Task: estimate the PBEsol result for the band of the O-H stretch of weakly hydrogen-bonded OH bonded to Si (the lower in wavenumber of 2 such; 2 modes per cell) at the reacting site before the step O-H* + SiMe2(NMe2)2 → O-SiMe2(NMe2)* + HNMe2 on α-cristobalite SiO2(101) with 4.9 single silanols per nm² (1.6 nm² cell).
Answer: average bond length for the stretching mode 0.985 angstrom